DFT (PBEsol) gives BaScSiF (P4/nmm) a min. optical phonon freq. at Γ (imag. as negative) of 64.63 cm^-1.
HSE06 hybrid DFT predicts that LuAg2 (I4/mmm) has a min. optical phonon freq. at Γ (imag. as negative) of 110.8 cm^-1.
DFT (PBEsol) gives Ga2AlPBi2 (Imm2) (remark: metallic, and in good metals electrons carry most of the heat; the lattice part leaves out scattering by electrons, so may be too high) a min. optical phonon freq. at Γ (imag. as negative) of 30.54 cm^-1, a mean κ_lat (T = 300 K) of 6.557 W/m-K and a mean κ_lat of the monoisotopic crystal at room temperature of 6.579 W/m-K.
DFT (PBEsol) predicts that YRh2GeAs (I4mm) has a min. optical phonon freq. at Γ (imag. as negative) of 122.4 cm^-1.
DFT (PBEsol) gives Lu2Mn3NiGa4 (C222) (remark: not the ground state) a min. optical phonon freq. at Γ (imag. as negative) of 57.24 cm^-1.
DFT (PBEsol) predicts that AgMn2InTe4 (I-42m) (-1.5% biaxial strain in the (001) plane) has a min. optical phonon freq. at Γ (imag. as negative) of 34.43 cm^-1.
DFT (PBEsol) gives CsKSb2SSe3 (P1) (-0.75% biaxial strain in the (001) plane) a min. optical phonon freq. at Γ (imag. as negative) of 23.85 cm^-1, an average high-frequency dielectric constant of 5.939 and a mean long-wavelength refractive index of 2.437.
r2SCAN meta-GGA predicts that Sc2SnSb (R-3m) (on the lattice of Sc2SnAs) has a min. optical phonon freq. at Γ (imag. as negative) of 121.9 cm^-1.
DFT-LDA predicts that TaPt (Cmcm) has a min. optical phonon freq. at Γ (imag. as negative) of 88.66 cm^-1.
SevenNet-l3i5 (machine-learned potential) gives RuIrNiAl3 (P4mm) a min. optical phonon freq. at Γ (imag. as negative) of 78.27 cm^-1.
PET-OMat-S (machine-learned potential) gives B5N2P2As (I-4m2) (at 2.5 GPa) a min. optical phonon freq. at Γ (imag. as negative) of 167.0 cm^-1.
HSE06 hybrid DFT predicts that Al8P5Sb3 (Pm) (+0.75% biaxial strain in the (010) plane) has a min. optical phonon freq. at Γ (imag. as negative) of 50.71 cm^-1.